Simulation summary

B3LYP-D4/C-PCM predicts that the second intermediate in the aqueous cleavage of the Si-O bond of Si(OSiH3)2(OH)-OH (a cluster model of SiO2) by two HF (3 further explicit waters, etchant at 1 mol/L, its parts already together, associative path; at this point: adduct) has a d(Si–O) for the bond to the leaving group of 1.856 angstrom, a Si–F bond distance (new bond) of 1.719 angstrom and an angle of the new bond relative to the bond to the leaving group of 180 deg.
ωB97X-D3(BJ) predicts that the homogeneous gas-phase protolytic reaction between SiH(CH₃)₃ and CH₃CH₂OH producing Si(CH₃)₃(OCH₂CH₃) and H₂ has a Si–O internuclear separation for the new bond in the first-listed product of 1.66 angstrom, a MBO of the newly formed Si–O bond in product 1 of 1.13, a q_Si (Hirshfeld, product 1) of 0.43 e, a length of the hydrogen–hydrogen bond formed in the second reaction product of 0.76 angstrom and a Mayer bond order (MBO) of the H–H bond formed in the second product of 1.00.
B3LYP-D4/C-PCM predicts that TS2 (Si–O hydrolysis by H2O, SiO₂ model cluster SiF₃-OSi(OH)₃, aqueous phase) (no further explicit waters, etchant at 1 mol/L, associative path; at this point: H transfer) has a d(Si–O) for the bond to the leaving group of 1.826 angstrom and a modulus of the imaginary frequency ωi of 1424 cm⁻¹.
B3LYP-D4/C-PCM predicts that the first intermediate in the aqueous cleavage of the Si-N bond of Si(NH2)2-NH in the ring Si(NH2)2NH(SiH2NH) (a cluster model of silicon nitride) by water (helped by H3PO4) (3 further explicit waters, etchant at 1 mol/L, associative path; at this point: adduct) has a Si–O bond distance (new bond) of 1.922 angstrom.
B3LYP-D4/C-PCM gives SiF₃-OSiH₃ + F⁻ in water, first intermediate of Si-O bond cleavage (cluster model of SiO₂) (6 further explicit waters, etchant at 1 mol/L, associative path; at this point: adduct) a d(Si–O) for the bond to the leaving group of 1.655 angstrom.
B3LYP-D4/C-PCM predicts that the intermediate in the aqueous cleavage of the Si-O bond of Si(OH)2-O in the ring Si(OH)2O(SiH2O) (a cluster model of strained SiO2) by HF with HCl (3 further explicit waters, etchant at 1 mol/L, its parts already together, associative path; at this point: adduct) (remark: a structure keeps a stray imaginary mode) has a d(Si–O) for the bond to the leaving group of 1.698 angstrom, a Si–F bond distance (new bond) of 1.669 angstrom and an angle of the new bond relative to the bond to the leaving group of 94 deg.
B3LYP-D4/C-PCM predicts that the intermediate in NH₃-assisted hydrolysis of the Si-O bond of Si(OSiH₃)(OH)F-OSiH₃, a SiO₂ cluster model, in aqueous solution (3 further explicit waters, etchant at 1 mol/L, associative path; at this point: adduct) has a d(Si–O) for the bond to the leaving group of 1.775 angstrom.
B3LYP-D4/C-PCM gives TS3 (aq.) of Si-O bond hydrolysis in cluster Si(OSiH₃)₂Cl-OSiH₃ modelling SiO₂, water attack assisted by H₃PO₄ (3 further explicit waters, etchant at 1 mol/L, associative path; at this point: Si-O breaks) a d(Si–O) for the bond to the leaving group of 2.296 angstrom and a modulus of the imaginary frequency ωi of 126 cm⁻¹.
B3LYP-D4/C-PCM gives Si(OSiH₃)F₂-OSiH₃ + F⁻ in water, first intermediate of Si-O bond cleavage (cluster model of SiO₂) (4 further explicit waters, etchant at 1 mol/L, associative path; at this point: adduct) a d(Si–O) for the bond to the leaving group of 1.668 angstrom.
B3LYP-D4/C-PCM gives intermediate 2 for water attack cleaving the Si–O bond of SiF₃–OSi(OH)₃, a cluster model of SiO₂, in aqueous solution (1 further explicit water, in pure water, associative path; at this point: adduct) a d(Si–O) for the bond to the leaving group of 1.664 angstrom.
B3LYP-D4/C-PCM gives the second intermediate in the aqueous cleavage of the Si-O bond of Si(OH)3-OB(OH)2 (a cluster model of borosilicate glass) by HF with HCl (3 further explicit waters, etchant at 1 mol/L, its parts already together, associative path; at this point: adduct) a d(Si–O) for the bond to the leaving group of 1.938 angstrom, a Si–F bond distance (new bond) of 1.684 angstrom and an angle of the new bond relative to the bond to the leaving group of 179 deg.
B3LYP-D4/C-PCM predicts that the second transition state in the aqueous cleavage of the Si-O bond of SiF3-OSi(OH)3 (a cluster model of SiO2) by OH⁻ (1 further explicit water, etchant at 1 mol/L, associative path; at this point: Si-O forms) has a d(Si–O) for the bond to the leaving group of 1.672 angstrom, a modulus of the imaginary frequency ωi of 71 cm⁻¹, a forming Si–O bond distance of 2.909 angstrom and an angle between the incoming and leaving groups at the reaction center of 178 deg.
B3LYP-D4/C-PCM predicts that the first transition state in the aqueous cleavage of the Si-O bond of SiF3-OSn(OH)3 (a cluster model of a silicate of Sn) by HF2⁻ (3 further explicit waters, etchant at 1 mol/L, associative path; at this point: Si-F forms and 2 H transfers) has a d(Si–O) for the bond to the leaving group of 1.573 angstrom, a modulus of the imaginary frequency ωi of 149 cm⁻¹, a forming Si–F bond distance of 2.380 angstrom and an angle between the incoming and leaving groups at the reaction center of 84 deg.
B3LYP-D4/C-PCM gives the third transition state in the aqueous cleavage of the Si-O bond of Si(OH)3-OSi(OH)2F (a cluster model of SiO2) by water (3 further explicit waters, in pure water, associative path; at this point: Si-O breaks and H transfer) a d(Si–O) for the bond to the leaving group of 1.944 angstrom and a modulus of the imaginary frequency ωi of 523 cm⁻¹.
B3LYP-D4/C-PCM predicts that the intermediate in the aqueous cleavage of the Si-O bond of SiF2-O in the ring SiF2O(SiH2O) (a cluster model of strained SiO2) by water (helped by H3PO4) (3 further explicit waters, etchant at 1 mol/L, associative path; at this point: adduct) has a d(Si–O) for the bond to the leaving group of 1.821 angstrom.
B3LYP-D4/C-PCM gives the intermediate in the aqueous cleavage of the Si-O bond of Si(OSiH3)2(O⁻)-OSiH3 (a cluster model of SiO2 in an alkali) by water (3 further explicit waters, in pure water, associative path; at this point: adduct) a d(Si–O) for the bond to the leaving group of 1.794 angstrom.